1. loss of one H atom from adsorbed SiHCl3 to the Rh(211) surface, leaving SiCl3* and H*: harmonic transition-state theory on optB88-vdW//rev-vdW-DF2 (remark: the same calculation in rev-vdW-DF2 missed its lab check on barriers; it probably has a faster way to split; further bonds break past the saddle) log10(k_f/s⁻¹) at 200 °C 12.1, log10(k_f/s⁻¹) at 300 °C 12.2, log10(k_f/s⁻¹) at 400 °C 12.3, log10 of the backward rate constant in site⁻¹ s⁻¹ at 300 °C and unit coverages -2.1, log10 of the reactive uptake coefficient per gas-surface collision at T = 300 °C 0.0
2. H transfer to the surface, BH2OC(CF3)(CHC(CF3)(O))* → BHOC(CF3)(CHC(CF3)(O))* + H*, on Ir(211): harmonic transition-state theory on r²SCAN+rVV10//rev-vdW-DF2 (remark: the same calculation in rev-vdW-DF2 missed its lab check on barriers; a bond is so stretched that an adsorbate may be little more than its pieces; the barrier may be far too high, as the path may not begin at the reactant's lowest pose) log10(k_f/s⁻¹) at 200 °C 9.7, log10(k_f/s⁻¹) at 300 °C 10.2, log10(k_f/s⁻¹) at 400 °C 10.6
3. loss of one H atom from adsorbed CH3CHCH2 to the Ru(10-11) surface, leaving CH3CHCH* and H*: harmonic transition-state theory on r²SCAN+rVV10//rev-vdW-DF2 (remark: the same calculation in rev-vdW-DF2 missed its lab check on barriers) log10(k_f/s⁻¹) at 200 °C 10.6, log10(k_f/s⁻¹) at 300 °C 11.1, log10(k_f/s⁻¹) at 400 °C 11.4, log10 of the backward rate constant in site⁻¹ s⁻¹ at 300 °C and unit coverages 6.4, log10 of the reactive uptake coefficient per gas-surface collision at T = 300 °C 0.0
4. surface reaction Ta(CH3CH(CH2)CH3)Br4(ads) → TaBr4(ads) + CH3CH(CH2)CH3(ads) on Al-terminated Al3Ta(110): harmonic transition-state theory on rev-vdW-DF2 (remark: this method missed its lab check on barriers; the barrier may be too low, as DFT didn't follow the whole path) log10(k_f/s⁻¹) at 200 °C 11.4, log10(k_f/s⁻¹) at 300 °C 11.6, log10(k_f/s⁻¹) at 400 °C 11.7, log10 of the backward rate constant in site⁻¹ s⁻¹ at 300 °C and unit coverages 0.2
5. reaction NiH(tmeda)Cl* → Ni(tmeda)Cl* + H* on Al/Ni-terminated NiAl(110), tmeda: tetramethylethylenediamine: harmonic transition-state theory on r²SCAN+rVV10//rev-vdW-DF2 (remark: the same calculation in rev-vdW-DF2 missed its lab check on barriers; further bonds break past the saddle) log10(k_f/s⁻¹) at 200 °C 8.6, log10(k_f/s⁻¹) at 300 °C 9.4, log10(k_f/s⁻¹) at 400 °C 10.0, log10 of the backward rate constant in site⁻¹ s⁻¹ at 300 °C and unit coverages 10.2
6. reaction TiCl2(a) → TiCl(a) + Cl(a) on Al-terminated γ-TiAl(110): harmonic transition-state theory on RPBE//rev-vdW-DF2 (remark: may include the slab's own magnetism) log10(k_f/s⁻¹) at 200 °C 3.2, log10(k_f/s⁻¹) at 300 °C 4.8, log10(k_f/s⁻¹) at 400 °C 6.0, log10 of the backward rate constant in site⁻¹ s⁻¹ at 300 °C and unit coverages 10.3
7. reaction Mo(N(CH3)2)4* → Mo(CH3NCH2)(N(CH3)2)3* + H* on Mo(110) precovered with 4.6 H per nm², supercell area of 1.75 nm²: harmonic transition-state theory on RPBE//rev-vdW-DF2 (remark: may be too fast, as any rise to the separated fragments isn't counted) log10(k_f/s⁻¹) at 200 °C 9.2, log10(k_f/s⁻¹) at 300 °C 9.8, log10(k_f/s⁻¹) at 400 °C 10.2, log₁₀ of the reaction probability per gas-surface collision at 300 °C, without blocking by the layer -7.8
8. surface decomposition of Al(CH3)2Cl* to Al(CH3)2* + Cl* on the Al termination of Al3Ti(110): harmonic transition-state theory on optB88-vdW//rev-vdW-DF2 (remark: the same calculation in rev-vdW-DF2 missed its lab check on barriers; an adsorbate has partly split; only an estimate, as no saddle converged) log10(k_f/s⁻¹) at 200 °C 12.8, log10(k_f/s⁻¹) at 300 °C 12.7, log10(k_f/s⁻¹) at 400 °C 12.7
9. the reaction SiBr2I* → SiBr2* + I* on Si-terminated hexagonal MoSi2(10-11): harmonic transition-state theory on optB88-vdW//rev-vdW-DF2 (remark: the same calculation in rev-vdW-DF2 missed its lab check on barriers; the surface itself rearranges) log10(k_f/s⁻¹) at 200 °C 11.8, log10(k_f/s⁻¹) at 300 °C 12.0, log10(k_f/s⁻¹) at 400 °C 12.1, log10 of the backward rate constant in site⁻¹ s⁻¹ at 300 °C and unit coverages 4.9
10. loss of one H atom from adsorbed CH3NCH2O to the Cu(111) surface, leaving CH3NCHO* and H*: harmonic transition-state theory on r²SCAN+rVV10//rev-vdW-DF2 (remark: the same calculation in rev-vdW-DF2 missed its lab check on barriers) log10(k_f/s⁻¹) at 200 °C 7.6, log10(k_f/s⁻¹) at 300 °C 8.7, log10(k_f/s⁻¹) at 400 °C 9.5, log10 of the backward rate constant in site⁻¹ s⁻¹ at 300 °C and unit coverages 0.2
11. the reaction Ta(NH2)F4* + H* → Ta(NH2)F3* + HF* on N-terminated ε-TaN(10-11): harmonic transition-state theory on rev-vdW-DF2 (remark: this method missed its lab check on barriers; a reactant or product has no intact minimum) log10 of the forward rate constant in s⁻¹ at 200 °C, per site at unit coverages -12.0, log10 of the forward rate constant in s⁻¹ at 300 °C, per site at unit coverages -7.5, log10 of the forward rate constant in s⁻¹ at 400 °C, per site at unit coverages -4.4
12. reaction Pt(CH3)(Cp)* → Pt(CH3)* + (Cp)* on Si-terminated PtSi(011) (axes b < a < c): harmonic transition-state theory on rev-vdW-DF2 (remark: this method missed its lab check on barriers; the surface itself rearranges) log10(k_f/s⁻¹) at 200 °C 9.6, log10(k_f/s⁻¹) at 300 °C 10.4, log10(k_f/s⁻¹) at 400 °C 11.0
13. the reaction Mo(N(CH3)2)3(NH)* → Mo(N(CH3)2)3* + NH* on Mo/N-terminated β-Mo2N(001): harmonic transition-state theory on RPBE//rev-vdW-DF2 log10(k_f/s⁻¹) at 200 °C 3.2, log10(k_f/s⁻¹) at 300 °C 5.0, log10(k_f/s⁻¹) at 400 °C 6.2, log10 of the backward rate constant in site⁻¹ s⁻¹ at 300 °C and unit coverages 1.9
14. HI* + * → H* + I* on Al-terminated θ-CuAl2(001), with * a surface site: harmonic transition-state theory on RPBE//rev-vdW-DF2 log10(k_f/s⁻¹) at 200 °C 11.5, log10(k_f/s⁻¹) at 300 °C 11.7, log10(k_f/s⁻¹) at 400 °C 11.8, log10 of the backward rate constant in site⁻¹ s⁻¹ at 300 °C and unit coverages 0.1, log10 of the reactive uptake coefficient per gas-surface collision at T = 300 °C -3.1
15. dissociation of adsorbed AlFI2 into adsorbed AlFI and I on the Al/Co-terminated CoAl(110) surface: harmonic transition-state theory on r²SCAN+rVV10//rev-vdW-DF2 (remark: the same calculation in rev-vdW-DF2 missed its lab check on barriers; an adsorbate has partly split; the slab's lower magnetic state isn't used) log10(k_f/s⁻¹) at 200 °C 9.9, log10(k_f/s⁻¹) at 300 °C 10.4, log10(k_f/s⁻¹) at 400 °C 10.7